First-principles data

r2SCAN meta-GGA gives wurtzite AlN alloyed with Ca and Hf at 8.33% and 8.33% of the cation sites, respectively (unstressed, one Al40Ca4Hf4N48 SQS, +P to −P along the lowest unconstrained path located, 48 f.u. switched) (remark: not checked against measurements) an energy barrier for polarization reversal of 69.9 meV per formula unit.